First-principles data

Ca4Cu2P3I (space group P-3m1) by DFT (r2SCAN) -> average volume per atom 22.5 Å³/atom
copper(II) selenide (space group P4/nmm, No. 129) by DFT (PBEsol) -> calculated band gap 0.00 eV
Rb2AsP2 (space group Fmmm, No. 69) by DFT (r2SCAN) -> E_form -0.55 eV per atom
CaCu2Ge2 (space group I4/mmm, No. 139) by DFT (r2SCAN) -> ρph(300 K) along the best-conducting direction (r2SCAN) 7.24 μΩ cm, r2SCAN electrical resistivity anisotropy ratio (max/min) 1.67, electrical resistivity due to phonon scattering at 77 K, calculated with Ziman's formula and the r2SCAN functional 1.61 μΩ cm, phonon-limited (1/ρ)(dρ/dT) at room temperature from r2SCAN 0.36 % per K, r2SCAN Drude scattering time τ at room temperature 13.8 fs, Drude plasma frequency calculated with r2SCAN 5.99 eV
LaNiNH (space group Pmmm) by DFT (r2SCAN) -> calculated band gap 0.00 eV
Rb2K7(BH4)2 (space group I-4m2) by DFT (PBEsol) -> net magnetic moment μ 0.00 Bohr magnetons per atom
HfMoSb (space group I4/mmm, No. 139) by DFT (r2SCAN) -> E_form -0.37 eV per atom
CsAsO2 (space group Ama2) by r2SCAN+rVV10 -> average volume per atom 24.1 Å³/atom
KSbS2 (space group C2/c) by DFT (r2SCAN) (remark: without LO-TO splitting) -> ω_max(Γ) 335 cm^-1
ScAg2Al (space group Fm-3m, No. 225) by isotropic Eliashberg theory in PBEsol -> superconducting Tc within the isotropic approximation to Eliashberg theory 0.0 K
GaZrF7 (space group Cmme, No. 67) by DFT (r2SCAN) -> E_form -3.51 eV per atom
HgCd2 (space group Fmm2, No. 42) by r2SCAN+rVV10 -> net magnetic moment μ 0.00 Bohr magnetons per atom
IrCuB (space group Fdd2, No. 43) by DFT (r2SCAN) -> calculated density 12.62 g/cm^3, ΔE vs. competing phases -40 meV per atom, cohesive energy 5.95 eV per atom, N(EF) 0.16 per eV per atom
AlB (space group P6_3/mmc, No. 194) by r2SCAN, from the optical spectrum -> ωp,intra 9.58 eV
MgPd4Al3 (space group Im-3m, No. 229) by DFT (r2SCAN) -> average volume per atom 14.5 Å³/atom
MgIr2Al (space group Fm-3m, No. 225) by DFT (r2SCAN) -> ρph(300 K) along the best-conducting direction (r2SCAN) 2.11 μΩ cm, r2SCAN electrical resistivity anisotropy ratio (max/min) 1, electrical resistivity due to phonon scattering at 77 K, calculated with Ziman's formula and the r2SCAN functional 0.33 μΩ cm, phonon-limited (1/ρ)(dρ/dT) at room temperature from r2SCAN 0.37 % per K, r2SCAN Drude scattering time τ at room temperature 43.0 fs, Drude plasma frequency calculated with r2SCAN 7.34 eV
NaSrMoN3 (space group Pna2_1, No. 33) by DFT (r2SCAN) -> average volume per atom 16.9 Å³/atom
Li2PdCl5 (space group C2/m) by r2SCAN+rVV10, for the best-conducting or the mean polarisation -> photon energy at which the interband ε2 reaches 1 for the best-conducting or the mean polarization 1.94 eV, Epl of the lowest plasmon mode (best-conducting or average polarization) 2.89 eV
BaPb2F6 (space group Immm, No. 71) by DFT (r2SCAN) -> clamped-ion dielectric permittivity ε(∞) 2.85, frequency of the lowest Γ-point optical mode 42 cm^-1, maximum zone-center phonon frequency with LO-TO splitting 334 cm^-1, mean polar phonon frequency 90 cm^-1
Ga3Al7 (space group I-4m2, No. 119) by DFT (r2SCAN) -> average volume per atom 16.5 Å³/atom
NiF4 (space group I41md) by r2SCAN+U -> bulk modulus K 59 GPa
Hg5O3 (space group C2, No. 5) by rev-vdW-DF2 -> E_form -0.27 eV per atom
Nb2Co2GaSb (space group P-4m2) by DFT (r2SCAN) -> calculated density 8.37 g/cm^3, cohesive energy 4.99 eV per atom
TiFeGe (space group F-43m, No. 216) by DFT (r2SCAN) -> average volume per atom 15.9 Å³/atom
alpha-beryllium sulfate by hybrid DFT (HSE06) -> calculated band gap 9.14 eV
chromium disulfide (space group C2/m, No. 12) by r2SCAN+rVV10 -> calculated density 3.64 g/cm^3, cohesive energy 4.16 eV per atom
LaHg3 (space group P6_3/mmc, No. 194) by DFT (r2SCAN) -> calculated density 11.84 g/cm^3, ΔE vs. competing phases -23 meV per atom, cohesive energy 1.84 eV per atom, N(EF) 0.65 per eV per atom; vs expt.: density = 12.3 g/cm³ (Ni3Sn type, hexagonal, X-ray density, calculated from measured cell)
ThCo2Be2 (space group I4/mmm) by DFT (r2SCAN) -> 300 K resistivity of 8-nm-wide square nanowires calculated with the r²SCAN functional 16.8 μΩ cm
L21 Ni2HfAl by phonons alone in r2SCAN, at 300 K -> electron λ_mfp (300 K, r2SCAN) 3.1 nm
Ti3PtN (space group P4/mbm, No. 127) by r2SCAN+rVV10 -> E_form -1.37 eV per atom
LaOs2B2 (space group Fddd, No. 70) by linear response in r2SCAN -> electron-phonon coupling strength 0.30
SnGeSe3 (space group Cmc2_1, No. 36) by DFT (r2SCAN) -> net magnetic moment μ 0.00 Bohr magnetons per atom